Within TASK, N on O's site near the interface of amorphous SiO2 on amorphous InGaZnO4 (0.8 Å into the amorphous InGaZnO4 from interface 1, at a site bonded to 1 Ga + 1 In + 1 Si) (remark: one site in one model; includes a wider rearrangement of the stack; not converged with the cell's size; an unsure charge correction; the same calculation in HSE06 missed its lab check) is found to have a +5/-1 trap level above the valence band edge of amorphous InGaZnO₄ of 1.27 eV. Within r2SCAN meta-GGA, an O vacancy with added N near the interface of amorphous Al2O3 on amorphous InGaZnO4 (0.2 Å into the amorphous InGaZnO4 from interface 1) (remark: one site in one model; one charge is only metastable; the glass itself may hold the carrier; the defect moves or rebonds away from this site; includes a wider rearrangement of the stack; its depth differs with its charge; the same calculation in HSE06 missed its lab check) is found to have a +5/+4 trap level above the valence band edge of amorphous InGaZnO₄ of 2.16 eV.